1. TiTaSiGe (Pmn21), (100) surface, 7.0 Å film: PET-MAD-S 1.6 (machine-learned potential) surface energy 1.80 J/m²
2. β-elemental tin, (100) slab, film thickness 14.5 Å: PBE+SOC (remark: doubtful: it includes the strain energy of another functional's geometry) surface energy 0.40 J/m²; vs measured: Sn (I41/amd): mean surface energy = 0.685 J/m² (solid-vapour, at the melting point)